Relaxed structures from a DFT study of interstitial H near the interface of Al2O3 on Ge(001)

They can include metastable forms and reference structures, such as a clean host or a free molecule. Learned potentials proposed many of the starting structures, and made any amorphous part.

A periodic cell (Al104Ge192H9O180, charge +1), relaxed in HSE06:
485
Lattice="11.3521 11.3521 0 -11.3521 11.3521 0 0.9681 0.4424 29.8057" pbc="T T T"
O -2.834 8.742 0.082
O 8.539 8.751 0.068
Ge -6.344 10.573 0.439
Ge 5.006 10.563 0.443
Ge -9.267 13.31 0.456
Ge 2.051 13.336 0.524
Ge -6.988 15.574 0.467
Ge 4.388 15.599 0.49
Ge -3.882 12.791 0.691
Ge 7.456 12.768 0.659
Ge -0.756 16.245 0.74
Ge -0.891 4.777 0.765
Ge -3.904 7.448 0.823
Ge 1.079 17.915 0.805
Ge 7.492 7.487 0.856
Ge -1.51 9.715 0.884
Ge -1.465 21.067 0.856
Ge 0.883 6.468 0.958
Ge 0.301 2.998 1.902
Ge 3.019 5.73 1.946
Ge -8.028 11.664 1.885
Ge 3.317 11.656 1.898
Ge -5.367 14.329 1.916
Ge 5.96 14.282 1.914
Ge 0.291 14.405 1.936
Ge -5.526 8.807 1.987
Ge 5.834 8.81 2.01
Ge 3.072 17.112 1.962
Ge -2.565 5.843 2.143
Ge 0.174 8.485 2.148
Ge -2.496 17.217 2.113
Ge 0.252 19.844 2.072
Ge -2.595 11.432 2.203
Ge 8.769 11.422 2.166
Ge -9.597 10.133 3.229
Ge 1.732 10.122 3.247
Ge -6.893 7.27 3.341
Ge 4.438 7.252 3.323
Ge -1.072 1.54 3.382
Ge -4.064 4.401 3.394
Ge -1.074 12.914 3.393
Ge -4.014 15.784 3.377
Ge 1.721 4.297 3.468
Ge 4.613 12.949 3.492
Ge -6.739 12.973 3.471
Ge 1.756 15.68 3.47
Ge -4.039 10.021 3.552
Ge 7.336 10.03 3.551
Ge -1.159 18.606 3.623
Ge -1.24 7.234 3.668
Ge -2.562 2.976 4.775
Ge -5.448 5.859 4.804
Ge 5.919 5.864 4.783
Ge -8.277 8.695 4.776
Ge 3.07 8.683 4.775
Ge -10.999 11.483 4.79
Ge 0.345 11.495 4.798
Ge -2.557 14.341 4.786
Ge 0.285 5.755 4.877
Ge -5.395 11.515 4.905
Ge 5.967 11.5 4.916
Ge -8.203 14.309 4.906
Ge 3.149 14.308 4.909
Ge 0.31 17.116 4.879
Ge -2.631 8.67 5.011
Ge -2.587 20.014 4.977
Ge 1.681 7.244 6.241
Ge -6.845 10.074 6.244
Ge 4.51 10.059 6.244
Ge 1.693 18.607 6.248
Ge -1.156 4.36 6.258
Ge -4.041 7.206 6.328
Ge -1.117 10.112 6.266
Ge -9.628 12.881 6.287
Ge -3.945 12.93 6.271
Ge 1.726 12.884 6.292
Ge 7.412 12.925 6.275
Ge -1.143 15.725 6.257
Ge -6.804 15.787 6.257
Ge 4.54 15.782 6.272
Ge -4.02 18.567 6.303
Ge -1.107 21.462 6.264
Ge 0.271 2.963 7.677
Ge -2.561 5.789 7.685
Ge 3.12 5.839 7.671
Ge -5.441 8.671 7.697
Ge 0.263 8.651 7.678
Ge 5.926 8.665 7.689
Ge -8.222 11.466 7.705
Ge -2.528 11.52 7.7
Ge 3.133 11.461 7.701
Ge 8.83 11.514 7.701
Ge 0.273 14.318 7.679
Ge 5.97 14.349 7.678
Ge -5.385 14.352 7.676
Ge -2.557 17.144 7.679
Ge 3.118 17.192 7.682
Ge 0.268 20.004 7.683
Ge -1.121 1.571 9.128
Ge 1.695 4.403 9.087
Ge -1.155 7.224 9.111
Ge 4.522 7.25 9.101
Ge -3.978 10.082 9.093
Ge 1.691 10.058 9.086
Ge 7.377 10.08 9.094
Ge -6.796 12.908 9.103
Ge -1.122 12.924 9.126
Ge 4.557 12.904 9.101
Ge -3.953 15.735 9.104
Ge 7.398 15.733 9.108
Ge 1.694 15.756 9.092
Ge -1.154 18.577 9.112
Ge 4.517 18.603 9.11
Ge 1.693 21.413 9.092
Ge 3.087 2.945 10.513
Ge 0.292 5.821 10.541
Ge 5.976 5.831 10.467
Ge 3.085 8.647 10.508
Ge 8.774 8.649 10.534
Ge -2.579 8.652 10.532
Ge -5.353 11.519 10.547
Ge 0.312 11.498 10.502
Ge 6 11.519 10.548
Ge 11.665 11.5 10.506
Ge -2.554 14.32 10.544
Ge 3.088 14.295 10.511
Ge 8.799 14.322 10.546
Ge 0.291 17.172 10.544
Ge 5.979 17.185 10.47
Ge 3.084 19.998 10.515
Ge 4.556 4.397 11.821
Ge 4.557 15.747 11.818
Ge -1.099 4.353 11.948
Ge -6.846 10.082 11.876
Ge -1.134 10.117 11.88
Ge 4.501 10.084 11.873
Ge 10.221 10.115 11.88
Ge -1.099 15.702 11.948
Ge 1.684 1.53 12.004
Ge -4.008 7.22 11.958
Ge 7.34 7.218 11.956
Ge 1.687 7.274 11.981
Ge -3.92 12.91 12.02
Ge 1.684 12.879 11.999
Ge 7.432 12.914 12.02
Ge 1.687 18.622 11.985
Ge -2.519 5.788 13.324
Ge 3.168 5.775 13.259
Ge -5.492 8.666 13.311
Ge 5.854 8.667 13.305
Ge -5.417 14.401 13.308
Ge 5.934 14.406 13.31
Ge -2.525 17.133 13.318
Ge 3.173 17.123 13.26
Ge 0.259 8.779 13.358
Ge -8.217 11.433 13.394
Ge 3.134 11.437 13.397
Ge -2.408 11.506 13.425
Ge 8.946 11.508 13.418
Ge 0.262 20.128 13.356
Ge 0.202 2.879 13.462
Ge 0.205 14.228 13.46
Ge -4.008 10.089 14.609
Ge 7.339 10.098 14.594
Ge 1.793 4.322 14.651
Ge -1.17 7.319 14.691
Ge -6.703 12.85 14.712
Ge 4.645 12.858 14.717
Ge 1.798 15.666 14.651
Ge -1.173 18.665 14.675
Ge 4.472 7.2 14.754
Ge -3.886 15.67 14.772
Ge 7.463 15.683 14.772
Ge 4.477 18.547 14.756
Ge 1.638 10.157 14.918
Ge 1.648 21.499 14.916
Ge -1.226 12.983 15.141
Ge 10.127 12.976 15.137
Ge 0.414 5.906 15.846
Ge 0.407 17.248 15.826
Ge 6.268 6.048 15.984
Ge -5.084 6.053 16.005
Ge -2.805 8.577 16.048
Ge 8.547 8.58 16.016
Ge -4.915 11.845 15.978
Ge 6.445 11.857 15.97
Ge -8.247 14.143 16.095
Ge 3.107 14.147 16.116
Ge 2.782 8.364 16.15
Ge 2.784 19.7 16.155
Ge -3.425 13.818 16.382
Ge 7.936 13.832 16.371
Ge 0.58 0.432 16.56
Ge 0.575 11.798 16.573
O -3.89 7.241 16.69
O 7.455 7.248 16.662
O 1.506 7.076 16.831
O 1.498 18.413 16.815
H -0.306 5.232 17.029
H -0.313 16.57 17.008
O 1.775 1.9 17.075
O 1.773 13.261 17.097
H 5.912 11.477 17.336
O -2.238 9.474 17.402
O 9.121 9.483 17.361
H -5.442 11.487 17.355
O -4.967 14.478 17.374
O 6.403 14.518 17.368
O -7.749 9.087 17.469
O 3.596 9.136 17.451
O 3.582 3.546 17.634
O 5.801 5.834 17.712
O 3.592 14.889 17.657
O 5.78 17.197 17.728
O 8.727 13.694 18.038
O 0.352 11.008 18.088
O -2.64 13.667 18.052
O 0.373 22.331 18.067
O -4.859 9.142 18.227
O 6.497 9.159 18.182
Al -6.09 15.566 18.391
Al 5.257 15.571 18.406
Al 6.622 7.351 18.512
Al 1.853 3.142 18.551
Al 1.011 6.776 18.599
Al -4.733 7.336 18.558
Al 1.849 14.493 18.58
Al 0.99 18.092 18.576
Al -6.559 9.146 18.693
Al 4.804 9.181 18.656
O 1.688 5.1 18.819
O 1.701 16.432 18.802
O 0.073 3.072 18.951
Al -2.985 9.349 19.005
Al 8.382 9.358 18.966
Al -4.3 13.732 18.971
Al 7.079 13.785 18.96
O 0.067 14.403 18.989
O 1.288 8.346 19.191
O -5.543 12.57 19.19
O 5.809 12.646 19.177
O 1.273 19.653 19.187
O -0.601 17.542 19.319
O -0.567 6.223 19.368
O -3.193 7.558 19.41
Al 0.355 9.79 19.384
O -3.202 18.922 19.375
Al 0.358 21.112 19.364
O 5.072 7.678 19.535
Al -1.484 13.567 19.535
Al 9.892 13.585 19.516
O -6.275 7.653 19.587
O -4.755 15.264 19.729
O 6.623 15.312 19.727
O 4.372 4.771 19.813
O -1.275 20.496 19.818
O -1.264 9.151 19.86
O -6.89 10.363 19.924
O 4.488 10.398 19.902
O 4.375 16.096 19.855
Al -0.108 4.579 20.023
O 7.742 10.66 19.999
Al -0.156 15.921 20.028
O -3.616 10.633 20.062
Al 6.066 11.299 20.144
O 2.483 3.001 20.2
Al -5.31 11.246 20.203
O 2.499 14.355 20.237
Al 2.723 4.911 20.324
Al -1.542 7.431 20.345
O -3.234 13.22 20.338
O 8.138 13.258 20.325
Al 2.709 16.272 20.327
Al -1.562 18.773 20.318
O 10.284 12.054 20.529
O -1.074 12.054 20.571
O -1.545 3.741 20.668
O 1.375 10.716 20.698
O -1.592 15.084 20.67
O 1.36 22.016 20.682
Al 3.12 10.499 21.049
O 2.98 6.579 21.084
Al -8.256 10.438 21.075
Al -5.738 15.736 21.133
Al 5.651 15.759 21.142
O 2.963 17.907 21.093
Al 4.561 7.486 21.214
O 1.095 4.952 21.294
Al 8.565 11.681 21.306
O 1.061 16.307 21.27
Al 4.537 18.823 21.273
Al -2.798 11.661 21.35
Al 11.631 11.773 21.635
Al -2.96 14.467 21.587
Al 8.448 14.478 21.593
O 5.647 6.098 21.675
Al 0.28 11.8 21.664
O 5.671 17.458 21.713
O -0.197 18.699 21.707
Al 2.723 2.361 21.84
O -2.533 6.982 21.834
O -0.114 7.367 21.807
O -2.586 18.326 21.812
O 6.34 11.551 21.912
Al 2.746 13.731 21.874
Al 1.391 17.951 21.915
Al 1.446 6.571 21.96
O -7.824 8.964 22.005
O 3.509 9.02 22
O -5.087 11.483 21.977
O -7.914 11.964 21.992
O 3.494 12.012 21.988
O -6.814 14.567 21.986
O -5.08 8.49 22.115
O 6.2 8.462 22.101
O 4.661 14.568 22.082
O 0.977 1.867 22.308
Al 7.067 6.929 22.28
Al -4.25 6.961 22.277
O -4.111 15.534 22.329
O 7.316 15.585 22.325
O 1.004 13.232 22.362
O 8.541 10.328 22.605
O -2.545 13.029 22.568
O 8.839 13.022 22.55
O -2.844 10.347 22.693
Al 6.812 9.862 22.99
Al -6.457 11.907 23.023
Al 4.999 12.046 22.973
Al -1.319 18.434 23.048
Al -1.296 7.112 23.089
Al -4.584 9.857 23.103
O -0.058 22.232 23.15
O -0.079 10.914 23.18
O 2.572 3.225 23.464
O 2.624 14.613 23.48
O 1.904 6.573 23.626
O 1.686 18.047 23.579
Al 3.868 9.27 23.712
O 5.189 10.437 23.749
Al -7.053 14.762 23.737
Al -7.492 9.047 23.763
Al 4.343 14.797 23.818
Al 9.777 10.229 23.926
O -6.231 10.353 23.861
O -3.977 17.755 23.942
Al 0.92 2.677 24.044
O -3.917 6.445 23.953
Al -1.598 10.268 23.987
Al 0.948 14.057 24.07
Al -4.353 15.92 24.091
Al 7.155 15.938 24.085
H 3.291 7.077 24.158
O -1.325 8.479 24.197
O -0.983 17.121 24.241
O -1.321 19.795 24.16
O -0.888 5.814 24.259
O -6.536 13.122 24.274
Al -2.48 13.189 24.272
O 4.831 13.153 24.333
Al 8.898 13.182 24.262
O -1.019 2.887 24.39
O -1.062 14.251 24.448
O 4.436 18.927 24.387
O 4.059 7.659 24.48
O 7.394 14.102 24.531
O -6.053 15.927 24.468
O 5.341 16.115 24.524
O -8.749 10.019 24.634
Al 1.036 10.963 24.582
O -3.969 14.076 24.623
Al 1.061 22.272 24.564
O 7.218 9.068 24.683
O 2.587 10.072 24.677
Al 0.766 17.262 24.724
Al 0.844 5.917 24.774
O -4.206 9.127 24.848
O 9.037 11.543 24.95
O -2.331 11.586 25.015
O 1.342 1.239 25.068
O 1.366 12.608 25.102
O 0.89 4.231 25.221
O 0.917 15.58 25.176
Al -1.345 4.373 25.386
Al 7.612 7.408 25.357
Al -3.706 7.473 25.377
Al -1.48 15.755 25.386
Al 4.91 17.677 25.439
O -3.138 4.689 25.633
O -0.122 10.098 25.605
O -0.116 21.403 25.576
O -3.255 16.088 25.696
Al -0.627 8.273 25.948
Al -0.64 19.595 25.914
Al -6.197 12.809 25.992
O 0.763 7.077 26.119
Al 6.545 9.97 26.064
O 6.607 11.712 26.148
Al 5.212 12.811 26.065
O 0.664 18.326 26.133
Al 4.517 7.54 26.246
O -4.789 11.765 26.207
O 4.92 9.409 26.27
Al -4.933 9.993 26.27
Al -4.071 14.616 26.326
Al 7.353 14.575 26.285
O -2.3 7.65 26.413
Al -8.111 10.151 26.357
Al 3.277 10.174 26.377
O -2.324 18.948 26.387
O -5.001 6.866 26.466
O -7.628 11.951 26.463
O 6.288 7.171 26.568
O 3.783 11.899 26.574
O 2.81 3.169 26.741
Al 8.438 11.666 26.696
O 2.795 14.441 26.689
O 3.77 17.226 26.72
Al -2.975 11.709 26.75
Al -9.202 12.826 26.794
Al 2.155 12.804 26.832
O 8.555 13.469 26.846
O 5.728 14.3 26.812
O -5.797 14.409 26.823
O 3.78 5.959 26.909
O -6.476 9.618 26.943
Al 0.896 15.189 26.945
Al 0.97 3.851 27.027
O -0.895 4.003 27.042
O -2.923 13.525 27.023
O -0.918 15.399 27.026
O 2.765 19.858 26.957
O 3.013 8.391 27.078
O 7.929 9.938 27.239
O -9.646 10.959 27.212
Al 4.111 4.166 27.347
O -3.439 9.986 27.327
O 1.723 10.908 27.264
Al 2.139 18.193 27.257
Al 2.057 6.67 27.431
Al -0.108 10.593 27.439
Al -0.075 21.899 27.414
O 0.617 2.163 27.502
O 0.582 13.524 27.503
O 10.006 11.726 27.556
O -1.374 11.78 27.561
Al 3.43 15.727 27.637
O -0.666 20.24 27.629
O -0.651 8.928 27.657
Al 10.166 13.62 27.738
Al -1.231 13.648 27.782
Al 8.963 8.638 27.905
Al -2.383 8.676 27.944
O 1.752 16.444 27.853
O 1.51 5.149 27.997
Al -4.961 6.821 28.274
Al 6.369 6.899 28.338
Al 3.88 19.965 28.424
Al 3.568 8.504 28.837
O -5.268 16.586 28.784
O -3.36 7.469 28.897
O 7.953 7.5 28.939
H -5.8 10.523 28.887
H 5.528 10.468 28.905
O 6.23 16.551 28.892
O 5.119 7.857 28.997
Al -9.214 11.021 28.975
Al 2.069 11.09 29.041
O -8.729 12.689 28.95
O 2.582 12.738 28.982
O 2.547 18.67 28.964
O 2.209 7.418 29.094
O -6.104 7.796 29.051
H -0.518 5.017 29.194
H -0.377 16.404 29.177
O 4.077 3.673 29.321
O 0.367 10.82 29.314
O 0.425 22.118 29.282
O 9.57 13.921 29.391
O 3.943 15.136 29.375
O -8.053 9.911 29.453
O -1.733 13.954 29.457
O 3.211 9.984 29.592
O -4.064 12.125 29.702
O 7.279 12.088 29.671

A periodic cell (Al104Ge192H9O180, charge -1), relaxed in HSE06:
485
Lattice="11.3521 11.3521 0 -11.3521 11.3521 0 0.9681 0.4424 29.8057" pbc="T T T"
O -2.804 8.732 0.067
O 8.538 8.74 0.084
Ge -6.344 10.554 0.432
Ge 5.016 10.57 0.434
Ge -9.296 13.311 0.52
Ge 2.063 13.311 0.531
Ge -6.967 15.59 0.475
Ge 4.387 15.585 0.477
Ge -0.751 4.88 0.734
Ge -3.887 12.776 0.667
Ge 7.478 12.79 0.671
Ge -0.752 16.23 0.745
Ge 1.08 6.555 0.795
Ge -3.875 7.45 0.806
Ge 1.079 17.905 0.807
Ge -3.884 18.804 0.81
Ge -1.466 9.706 0.851
Ge -1.472 21.06 0.863
Ge 0.31 3.048 1.932
Ge 3.078 5.758 1.95
Ge -8.012 11.653 1.895
Ge 3.348 11.657 1.903
Ge -5.379 14.294 1.913
Ge 5.977 14.297 1.918
Ge 0.315 14.399 1.94
Ge -5.504 8.799 1.979
Ge 5.843 8.806 1.98
Ge 3.08 17.105 1.956
Ge -2.501 5.855 2.095
Ge 0.256 8.486 2.064
Ge -2.506 17.208 2.099
Ge 0.251 19.837 2.073
Ge -2.565 11.427 2.164
Ge 8.784 11.432 2.172
Ge -9.594 10.126 3.23
Ge 1.761 10.126 3.225
Ge -6.876 7.264 3.331
Ge 4.472 7.267 3.329
Ge -1.061 1.562 3.384
Ge -4.012 4.417 3.365
Ge -1.061 12.909 3.384
Ge -4.016 15.765 3.365
Ge 1.767 4.329 3.466
Ge -4.006 10.022 3.531
Ge 7.343 10.024 3.534
Ge -6.722 12.952 3.489
Ge 4.636 12.956 3.495
Ge 1.768 15.68 3.476
Ge -1.16 7.244 3.61
Ge -1.164 18.593 3.618
Ge -2.547 2.986 4.779
Ge -5.41 5.863 4.785
Ge 5.937 5.864 4.781
Ge -8.26 8.689 4.772
Ge 3.088 8.691 4.771
Ge -10.987 11.496 4.786
Ge 0.367 11.49 4.785
Ge -2.548 14.334 4.778
Ge 0.317 5.763 4.871
Ge -5.367 11.497 4.907
Ge 5.987 11.499 4.913
Ge -8.186 14.312 4.904
Ge 3.17 14.311 4.912
Ge 0.318 17.115 4.88
Ge -2.576 8.664 4.967
Ge -2.579 20.019 4.97
Ge 1.702 7.252 6.242
Ge -6.825 10.065 6.246
Ge 4.524 10.065 6.243
Ge 1.708 18.605 6.249
Ge -1.132 4.372 6.253
Ge -4 7.215 6.303
Ge -1.094 10.111 6.257
Ge -9.613 12.888 6.286
Ge -3.928 12.925 6.273
Ge 1.741 12.882 6.287
Ge 7.426 12.929 6.274
Ge -1.135 15.72 6.255
Ge -6.788 15.789 6.257
Ge 4.571 15.787 6.262
Ge -4.006 18.568 6.301
Ge -1.098 21.47 6.257
Ge 0.285 2.968 7.679
Ge -2.539 5.795 7.681
Ge 3.135 5.841 7.674
Ge -5.409 8.664 7.69
Ge 0.28 8.653 7.68
Ge 5.934 8.665 7.689
Ge -8.205 11.469 7.699
Ge -2.508 11.513 7.699
Ge 3.147 11.463 7.703
Ge 8.84 11.519 7.705
Ge 0.286 14.314 7.678
Ge -5.371 14.351 7.673
Ge 5.987 14.352 7.681
Ge -2.546 17.147 7.676
Ge 3.146 17.191 7.68
Ge 0.281 20.013 7.675
Ge -1.108 1.576 9.133
Ge -3.932 4.385 9.109
Ge 1.707 4.408 9.093
Ge -6.804 7.249 9.115
Ge -1.138 7.226 9.117
Ge 4.531 7.253 9.108
Ge -3.958 10.077 9.098
Ge 1.707 10.058 9.092
Ge 7.38 10.085 9.097
Ge -6.786 12.912 9.102
Ge -1.108 12.921 9.13
Ge 4.569 12.908 9.103
Ge -3.946 15.739 9.101
Ge 1.712 15.754 9.089
Ge -1.145 18.588 9.101
Ge 1.706 21.418 9.087
Ge 3.098 2.948 10.518
Ge 5.982 5.829 10.473
Ge -2.56 8.648 10.547
Ge 3.091 8.645 10.523
Ge 8.778 8.652 10.532
Ge -5.343 11.52 10.542
Ge 0.326 11.493 10.51
Ge 11.677 11.501 10.509
Ge -2.546 14.328 10.538
Ge 3.101 14.292 10.52
Ge 0.304 17.184 10.525
Ge 6.011 17.183 10.487
Ge 3.099 20.003 10.507
Ge 0.304 5.823 10.555
Ge 5.999 11.519 10.559
Ge 8.815 14.328 10.557
Ge 4.556 4.404 11.835
Ge 4.572 15.749 11.824
Ge -6.833 10.081 11.874
Ge -1.111 10.11 11.898
Ge 4.495 10.089 11.895
Ge 10.221 10.12 11.879
Ge -1.093 15.727 11.927
Ge 1.696 1.53 12.009
Ge -1.079 4.352 11.971
Ge -3.969 7.208 11.992
Ge 7.34 7.224 11.958
Ge 1.694 7.272 12.005
Ge -3.917 12.918 12.01
Ge 1.694 12.873 12.012
Ge 7.438 12.916 12.021
Ge 1.692 18.631 11.974
Ge 3.182 17.14 13.248
Ge 3.173 5.776 13.29
Ge -5.477 8.666 13.309
Ge 5.848 8.661 13.316
Ge -5.416 14.397 13.312
Ge 5.941 14.401 13.32
Ge -2.519 17.144 13.318
Ge -2.464 5.789 13.385
Ge 0.271 8.775 13.4
Ge -8.208 11.428 13.397
Ge 3.111 11.416 13.443
Ge -2.399 11.523 13.406
Ge 8.951 11.516 13.423
Ge 0.21 14.258 13.428
Ge 0.256 20.126 13.355
Ge 0.221 2.871 13.482
Ge -3.974 10.083 14.589
Ge 7.337 10.104 14.587
Ge 1.8 15.69 14.63
Ge 1.805 4.311 14.684
Ge -6.693 12.837 14.723
Ge 4.637 12.855 14.723
Ge -1.185 18.68 14.695
Ge 4.429 7.245 14.784
Ge -1.086 7.297 14.786
Ge -3.889 15.686 14.766
Ge 7.476 15.672 14.789
Ge 4.478 18.557 14.758
Ge 1.639 21.497 14.909
Ge 1.609 10.145 15.007
Ge -1.246 13.047 15.086
Ge 10.117 12.988 15.153
Ge 0.405 17.255 15.825
Ge 0.498 5.87 15.984
Ge -5.079 6.056 15.992
Ge 6.236 6.06 15.954
Ge -2.781 8.578 16.045
Ge 8.528 8.608 16.046
Ge -4.891 11.825 15.964
Ge 6.414 11.829 15.982
Ge -8.235 14.119 16.122
Ge 3.1 14.17 16.095
Ge 2.77 19.704 16.154
Ge 2.744 8.347 16.281
Ge -3.461 13.834 16.384
Ge 7.876 13.807 16.394
Ge 0.5 11.9 16.534
Ge 0.558 0.411 16.566
O -3.906 7.262 16.663
O 7.396 7.288 16.651
O 1.488 18.419 16.82
O 1.728 6.883 16.956
H -0.31 16.556 16.997
O 1.784 1.851 17.08
H -0.319 5.155 17.06
O 1.745 13.309 17.055
H -5.402 11.476 17.349
O -2.3 9.533 17.388
O 9.062 9.506 17.405
H 5.919 11.485 17.376
O -4.987 14.46 17.359
O 6.342 14.464 17.376
O -7.78 9.114 17.464
O 3.673 9.159 17.47
O 3.575 14.907 17.636
O 3.599 3.488 17.668
O 5.818 5.784 17.68
O 5.795 17.188 17.715
O 8.651 13.618 18.046
O 0.072 11.311 18.088
O -2.678 13.664 18.056
O 0.352 22.304 18.067
O -4.902 9.149 18.212
O 6.487 9.164 18.299
Al -6.161 15.563 18.37
Al 5.238 15.569 18.394
Al -4.764 7.347 18.544
Al 6.622 7.338 18.483
Al 1.769 3.02 18.582
Al 1.825 14.51 18.561
Al 0.978 18.097 18.588
O 1.046 8.616 18.688
Al -6.594 9.16 18.694
O 1.518 4.841 18.814
Al 1.183 6.9 18.809
Al 4.786 9.154 18.769
O 1.684 16.439 18.793
O 0.009 2.885 18.972
Al -3.037 9.369 18.994
Al 8.325 9.357 19.029
Al -4.351 13.706 18.967
Al 7.004 13.703 18.983
O 0.041 14.418 18.961
O -5.588 12.536 19.164
O 5.778 12.526 19.196
O 1.256 19.66 19.192
O -0.51 6.285 19.346
Al 0.188 9.966 19.269
O -0.611 17.535 19.321
O 5.024 7.548 19.425
O -3.218 7.565 19.369
O -3.206 18.884 19.357
Al 0.323 21.105 19.385
Al -1.494 13.546 19.502
Al 9.815 13.519 19.532
O -6.31 7.661 19.571
O -4.939 15.208 19.705
O 6.561 15.25 19.727
O 4.225 4.943 19.766
O 4.353 16.14 19.811
O -1.301 20.478 19.837
Al -0.155 4.563 19.894
O -1.359 9.221 19.852
O -6.93 10.36 19.943
O 4.442 10.341 20.009
Al -0.165 15.914 20.026
O -3.68 10.64 20.059
O 7.719 10.647 20.093
O 2.505 2.893 20.232
Al -5.359 11.252 20.225
O 2.476 14.368 20.209
O 2.365 6.815 20.253
Al -1.558 7.466 20.304
Al 6.017 11.232 20.262
O 8.083 13.228 20.346
Al 2.698 16.271 20.323
Al -1.587 18.751 20.32
Al 2.53 4.744 20.373
O -3.291 13.241 20.356
O -1.636 3.765 20.557
Al 4.23 6.564 20.623
O 1.293 10.784 20.59
O -1.135 12.048 20.553
O 10.23 12.018 20.572
O -1.591 15.059 20.668
O 1.336 22.025 20.696
Al -8.285 10.433 21.103
Al 3.004 10.472 21.098
Al 5.6 15.775 21.126
O 2.937 17.916 21.079
Al -5.644 15.656 21.236
O 0.946 4.9 21.292
Al -2.837 11.64 21.348
O 1.048 16.306 21.267
Al 4.51 18.83 21.261
Al 8.514 11.685 21.386
O 5.714 6.062 21.54
Al 0.241 11.806 21.635
Al -2.9 14.416 21.63
Al 8.4 14.508 21.553
O -0.211 7.43 21.683
Al 11.591 11.767 21.653
O 5.643 17.471 21.686
O -0.203 18.708 21.718
H 3.325 5.506 21.819
Al 1.342 6.607 21.787
O -2.587 6.978 21.797
O -2.593 18.265 21.796
Al -8.642 13.651 21.894
Al 2.701 13.742 21.86
Al 1.377 17.948 21.921
O -7.854 8.959 22.02
O -5.105 11.503 21.992
O 6.278 11.58 22.011
O -7.921 11.943 22.044
O 3.421 12.035 21.991
O 4.532 14.678 22.05
O -5.123 8.495 22.111
O 6.434 8.617 22.107
O 3.142 9.069 22.079
O -6.728 14.52 22.059
Al 7.022 7.041 22.22
O 0.956 1.858 22.331
Al -4.284 6.965 22.268
O 0.934 13.264 22.308
O -4.085 15.498 22.319
O 7.249 15.575 22.316
O -2.526 12.977 22.585
O 8.839 13.092 22.552
O -2.869 10.318 22.676
O 8.52 10.419 22.734
Al -1.315 7.109 23.021
Al 4.871 11.932 23.042
Al -1.35 18.447 23.04
Al -4.598 9.842 23.113
O -0.083 10.889 23.137
Al -6.448 11.932 23.07
Al 6.784 9.906 23.153
O -0.065 22.223 23.164
O 1.713 6.663 23.444
O 2.59 3.197 23.479
O 2.559 14.593 23.493
O 1.709 18.032 23.579
Al 3.802 9.033 23.673
Al -7.499 9.049 23.77
O 5.084 10.36 23.832
Al -7.05 14.773 23.796
Al 4.282 14.802 23.796
O -3.973 6.427 23.939
Al -1.587 10.24 23.948
O -6.24 10.356 23.875
O -4.008 17.79 23.91
Al 0.895 2.685 24.04
Al 9.775 10.263 23.994
Al 0.884 14.034 24.033
Al -4.243 15.942 24.081
Al 7.101 15.927 24.078
O -0.96 5.792 24.199
O -1.35 8.45 24.158
O -0.987 17.138 24.226
O -1.364 19.804 24.166
O -6.53 13.148 24.332
Al -2.49 13.167 24.298
O 4.818 13.174 24.293
Al 8.877 13.205 24.263
O -1.043 2.903 24.431
O 4.405 7.625 24.434
O -1.069 14.239 24.409
O 4.424 18.935 24.405
Al 1.06 10.891 24.534
O -3.984 14.105 24.541
O -6.057 16.107 24.489
O 5.295 16.111 24.516
Al 0.807 5.925 24.637
O -8.762 10.011 24.648
O 7.376 14.113 24.559
Al 1.053 22.26 24.564
O 2.589 10.019 24.666
Al 0.757 17.273 24.716
O -4.223 9.089 24.835
O 7.134 9.141 24.875
O -2.327 11.54 24.983
O 9.05 11.602 25.007
O 1.304 12.574 25.031
O 1.319 1.23 25.053
O 0.901 4.248 25.146
O 0.847 15.586 25.172
Al 7.61 7.469 25.339
Al -1.415 4.418 25.365
Al 4.89 6.339 25.414
Al -3.709 7.439 25.362
Al -1.416 15.74 25.376
Al 4.9 17.672 25.437
O -3.196 4.712 25.648
O -0.134 10.057 25.563
O -3.198 16.051 25.643
O -0.15 21.414 25.574
Al -0.62 8.242 25.901
Al -0.657 19.596 25.921
Al 5.171 12.824 26.032
O 0.71 6.988 26.06
Al -6.176 12.799 26.068
O 0.657 18.333 26.132
O -4.773 11.704 26.181
O 6.579 11.739 26.175
Al -4.937 9.948 26.262
Al 6.415 9.986 26.294
Al 3.26 10.139 26.34
Al -4.042 14.572 26.291
Al 7.302 14.591 26.307
O -2.295 7.61 26.386
Al -8.113 10.142 26.368
O -2.336 18.988 26.388
O -5.01 6.864 26.469
O 6.334 6.862 26.457
O -7.637 11.925 26.486
O 3.72 11.939 26.456
O 2.763 3.095 26.666
O 3.771 5.867 26.709
Al -2.954 11.643 26.709
Al 8.396 11.694 26.724
Al 2.108 12.779 26.719
O 2.74 14.443 26.66
O 3.765 17.219 26.722
Al -9.241 12.796 26.753
O -2.822 13.471 26.845
O -5.667 14.301 26.817
O 5.657 14.331 26.799
Al 0.907 3.851 26.922
O 8.503 13.511 26.923
Al 0.899 15.179 26.945
O -0.899 4.073 27.021
O 2.766 8.516 26.975
O -6.48 9.591 26.953
O 4.881 9.625 26.998
O -0.914 15.393 27.037
O 2.749 19.856 26.968
Al 2.156 6.843 27.238
O -9.678 10.971 27.215
O 1.692 10.973 27.217
O -3.437 9.933 27.31
O 7.913 9.984 27.341
Al 2.137 18.182 27.261
Al -0.086 10.555 27.408
Al -0.107 21.919 27.423
O 0.577 2.185 27.471
O 0.571 13.504 27.464
Al 3.433 4.361 27.616
O -0.636 8.884 27.624
O -1.376 11.717 27.569
O 9.984 11.755 27.576
Al 3.439 15.694 27.61
O -0.668 20.254 27.635
Al -1.22 13.606 27.737
O 1.758 5.102 27.844
Al 10.137 13.642 27.75
Al -2.363 8.638 27.909
Al 8.958 8.66 27.915
O 1.758 16.437 27.854
Al -4.961 6.821 28.274
Al 6.381 6.822 28.262
Al 3.884 8.629 28.431
Al 3.879 19.961 28.424
O -3.349 7.456 28.89
H -5.81 10.505 28.883
H 5.538 10.524 28.888
O -5.119 16.549 28.884
O 6.241 16.548 28.891
O -3.361 18.819 28.893
O 2.551 7.316 28.962
Al -9.23 11.034 28.978
Al 2.132 11.037 28.977
O -8.783 12.712 29.008
O 2.572 12.715 29.024
O 2.548 18.666 28.97
O -6.105 7.79 29.062
O 5.245 7.79 29.064
H -0.364 5.03 29.17
H -0.365 16.374 29.181
O 0.417 10.768 29.282
O 0.411 22.119 29.291
O 3.944 3.772 29.367
O -8.061 9.922 29.437
O -1.788 13.938 29.388
O 9.6 13.961 29.418
O 3.95 15.12 29.368
O 3.287 9.922 29.468
O -4.066 12.098 29.695
O 7.296 12.115 29.698
